Calculated properties

HfTi3Si4 (Pm), -0.5% biaxial strain in the (001) plane; PBEsol; density of states within about 0.2 eV of the Fermi level: 0.291 states/eV per atom; energy relative to the unstrained cell: 0.783 meV/atom; mean in-plane stress, positive in tension: -1.473 GPa